With PW6B95-D3(BJ)//ωB97X-D3(BJ), we obtain for the encounter complex of W(CO)5 and HBr en route to the oxidative-addition product WHBr(CO)5 in the gas phase (singlet spin state) (remark: not checked against measurements) a H(298 K) − ΣH(free reactants, 298 K) of -67.0 kJ/mol. Calculations on an intermediate of the gas-phase ligand exchange Hf(N(CH3)2)4 + AlH(CH3)2 → HfH(N(CH3)2)3 + Al(N(CH3)2)(CH3)2 (singlet, with both the old and the new bonds) with r2SCAN-D4//ωB97X-D3(BJ) (remark: not checked against measurements) yield a H(298 K) − ΣH(free reactants, 298 K) of -160.5 kJ/mol. Calculations on the reactant complex of the gas-phase abstraction W((CH3)3CN)2(N(CH3)2)2 + OH → W(CH3C(CH2)(CH3)N)((CH3)3CN)(N(CH3)2)2 + H2O (calculated as a doublet) with PBE0-D3(BJ)//ωB97X-D3(BJ) (remark: not checked against measurements) yield a H(298 K) − ΣH(free reactants, 298 K) of -159.8 kJ/mol. Calculations on the NiCl2···SiF2 reactant complex on the gas-phase insertion pathway to Ni(SiClF2)Cl (on the triplet surface) with ωB97M-V//ωB97X-D3(BJ) (remark: not checked against measurements) yield a H(298 K) − ΣH(free reactants, 298 K) of -65.2 kJ/mol.